| Compound | Symmetry | Case | Functional | Remark | Surface energy [J/m2] |
|---|---|---|---|---|---|
| Pt2Si3 | P63/mmc | (0001) surface, 18.1 Å film | PBE | - | 1.11 |
| scheelite-type NaO4I | - | (001) facet, film thickness 11.4 Å | LDA | - | 0.35 |
| NaAlSSe | R3m, #160 | (11-20) facet, film thickness 16.2 Å | PBE | doubtful: it includes the strain energy of another functional's geometry | 0.34 |
| L21 MnNi2Sb | - | (110) facet, film thickness 4.2 Å | r²SCAN | doubtful: it includes the strain energy of another functional's geometry | 0.99 |
| palladium gallium aluminum germanide (PdGa2Al2Ge) | R3m, #160 | (11-20) facet, film thickness 8.6 Å | PBE | doubtful: it includes the strain energy of another functional's geometry | 0.72 |
| NiFe | P-6m2 | (11-20) surface, 6.2 Å film | PBE | doubtful: it includes the strain energy of another functional's geometry | 2.56 |
| ordered Ga0.25Al0.75Sb | R3m, #160 | (11-20) facet, film thickness 8.7 Å | r2SCAN+D3(BJ) | doubtful: it includes the strain energy of another functional's geometry | 0.74 |
| scandium gallium aluminum nitride (ScGaAlN3) | Imm2, #44 | (010) facet, film thickness 4.4 Å | optB88-vdW | doubtful: it includes the strain energy of another functional's geometry | 1.26 |